Simulation summary

The initial uptake of tetraisopropoxohafnium after the inhibitor bis(dimethylamino)dimethylsilane (100 Pa; a layer with a one-molecule gap in each cell wherever it stays) on pristine Cu(111) compared to a-SiO2 with a surface OH density of 4.1 per nm² (precursor pressure of 10 Pa) was studied in transition-state theory on optB88-vdW//r2SCAN+rVV10 (no better than guessing on published processes) (remark: r2SCAN+rVV10 missed its lab check on sticking probabilities; first steps on ideal surfaces, not a film's selectivity; one patch of a glass that a learned potential made; the limits are for a further step that takes 1 s or no time; the slab has a lower form; this approach missed its lab check on selectivity; uptake on Cu(111) may be too high; uptake on SiO2 may be too high), where its lower limit of log10 of the uptake-rate ratio Cu(111)/SiO2 at 250 °C equals -1.0, its lower limit of log10 of the uptake-rate ratio Cu(111)/SiO2 at 350 °C equals -2.1, its upper bound for the uptake rate on Cu(111) relative to that on SiO2, as log10, at 250 °C equals 0.0 and its upper bound for the uptake rate on Cu(111) relative to that on SiO2, as log10, at 350 °C equals -0.1.